Calculated properties

* Ga3AsSb2 [Imm2, orthorhombic], under uniaxial strain of -2.4% in the [100] direction, other dimensions fixed: PET-OMAD-S (machine-learned potential) (remark: without LO-TO splitting) highest phonon wavenumber at q = 0 (without LO–TO splitting) 252 cm^-1
* SrCaTi2O6 [Cmmm], +2% biaxial strain in the (001) plane: SevenNet-l3i5 (machine-learned potential) average volume per atom 12.2 Å³ per atom
* ordered Sn0.375Ge0.375Si0.25 [P3m1, trigonal], (11-20) biaxial strain, ε = +1%: LDA density of states within about 0.2 eV of the Fermi energy 0.084 states/eV per atom
* layered LiCoO2 [R-3m], -1% biaxial strain in the (11-20) plane: PBEsol unit-cell parameter c 13.66 Å, density 5.226 g/cm3, avg. NN distance rNN 1.936 Å, shortest bond length from Co to its first coordination sphere 1.898 Å, maximum first-shell Co–neighbour separation r_max 1.906 Å, out-of-plane strain normal to (11-20) 0.526 %; vs experiment: unstrained LiCoO2 (alpha-NaFeO2 type, R-3m): a = 2.816, c = 14.056 Å; unstrained LiCoO2 (layered rhombohedral, R-3m): density = 5.05 g/cm³
* AlNiMn6C2 [P4/mmm, tetragonal]: PBE (remark: doubtful: it includes the strain energy of another functional's geometry) heat of formation -0.07 eV/atom
* CaSn3O4, sheet, on the lattice of PbSn3O4: rVV10 (remark: doubtful) valence band maximum below the vacuum level 5.34 eV
* Sn3CrCsO8 [Cm, monoclinic]: r2SCAN net spin moment 0.23 μB per atom
* MoSeTe, sheet, biaxial strain ε∥ = +3%: PBEsol (remark: doubtful) density of states within about 0.2 eV of the Fermi energy 0.245 states/eV per atom
* lithium hydride [Fm-3m, cubic], strained +5.4% in shear between [110] and [001]: GW (G0W0 from PBE) theoretical band gap Eg 4.81 eV
* Zn4PbS5 [R3m, rhombohedral]: r2SCAN theoretical Eg^dir 1.505 eV
* ordered MgS0.4Se0.4Te0.2 [R3m, rhombohedral]: RPBE average volume per atom 28.2 Å³ per atom
* cesium tetrabromopalladate(II) [P4/mmm, tetragonal]: PBEsol density 4.025 g/cm3, avg. NN distance rNN 2.782 Å, lattice constant a 7.679 Å, unit-cell parameter c 4.840 Å, mean bond length between the Cs site and its 8 nearest neighbours 3.648 Å